Calculated properties

Task: estimate the r²SCAN+rVV10 result for an Nb self-adatom at a close-packed step on Nb(110) (remark: this method missed its lab check on barriers; the program warned about an electronic state; the slab's magnetism may be an artefact).
Answer: step-down diffusion barrier via the hopping mechanism, relative to the upper-edge site 1.581 eV and excess energy of the hop-down transition state over the terrace-hop transition state 1.199 eV